First-principles data

MgRhSi₂ (Cmcm, #63) | DFT-HSE06 | density of states within about 0.4 eV of the Fermi energy 0.223 states/eV per atom